compound; space group; case; theory; result
HfGeO4; P-421m; -; HSE06+D3(BJ); calculated lowest direct band-gap energy E_dir 4.390 eV
GaAlAsSb; R3m, no. 160; (0001) plane strained biaxially by +2%; PET-MAD-S 1.6+D3(BJ) (machine-learned potential); lowest Γ-point phonon frequency excluding acoustic modes (imaginary reported as negative) 59.28 cm⁻¹
Sc2InN3; P-3m1; +3.6% shear strain between [0001] and [1-100]; HSE06; calculated electronic band gap 1.49 eV
Eu₅Ni₆Pb₄Sn₁₄; F4̄3m, no. 216; -; PBE+U; maximum spin magnetic moment on a single atom 6.730 μB